First-principles data

Ni3CoTaZr (space group R3m, No. 160) by GGA-PBEsol (remark: doubtful: the average over energy may be far from the value at the Fermi level itself, and can even change the other way) → density of states within about 0.4 eV of the Fermi energy 1.143 states/eV per atom
delafossite CoPdO2 (space group R-3m, No. 166), scandium replacing cobalt, sublattice concentration 1/7 by r²SCAN → density of states within about 0.4 eV of the Fermi energy 0.189 states/eV per atom